C14H8Br2 in P21, No. 4 by r2SCAN+rVV10 => C44 3.1 GPa, C55 8.0 GPa, C66 6.2 GPa, C15 -1.8 GPa, C25 1.8 GPa, C35 -4.9 GPa
Mg2MnNbN4 in P2/m, No. 10 by HSE06 => calculated electronic band gap 0.00 eV
ZrV(PO4)3 in R3c by r2SCAN => electron eff. mass (ab plane) 5.6 mₑ, electron effective mass along the c axis 4.8 mₑ
Y2Ag4Zn3 in Fmmm by r2SCAN => Y 4d PDOS per atom integrated over occupied states 2.5, band center ε_4d − E_F of occupied Y states -1.98 eV, Ag 4d PDOS per atom integrated over occupied states 9.8, band center ε_4d − E_F of occupied Ag states -5.09 eV, Zn 3d PDOS per atom integrated over occupied states 10, band center ε_3d − E_F of occupied Zn states -7.38 eV
Sr2Cu5Zn4 in Fmmm, No. 69 by r2SCAN => N(E_F) 0.38 per eV per atom
Ca2ZnGa2 in C2/m, No. 12 by r2SCAN => product of resistivity and electron mean free path along the least favourable axis 22.8 ×10⁻¹⁶ Ω m²
Y2FeRh5B2 in P4/mbm by r2SCAN + spin-orbit coupling => magnetic anisotropy constant K -0.80 MJ/m³, MCA energy -0.70 meV per magnetic atom, spin magnetization μ₀M 0.38 T
SrNi2SnSb in P4/nmm, No. 129 by r2SCAN => dip position in the reflection spectrum 430 nm, reflectance at the dip minimum 28 %
Rb2WBr2Cl4 in I4/mmm, No. 139 by r2SCAN+U+rVV10 => abs(m_spin) on W (SOC) 1.22 μ_B
CdBeS2 in I-42d, No. 122 by r2SCAN => bandgap pressure coefficient α_P 42.3 meV/GPa, calculated band gap volume deformation potential -3.21 eV, calculated direct-gap volume deformation potential a_V -3.21 eV, bulk modulus (K) 75.9 GPa
Y2AgSn3 in Fmmm, No. 69 by r2SCAN => product of resistivity and electron mean free path along the least favourable axis 31.0 ×10⁻¹⁶ Ω m²
MoOF3 in Cm, No. 8 by r2SCAN+U+rVV10 => C46 -1.8 GPa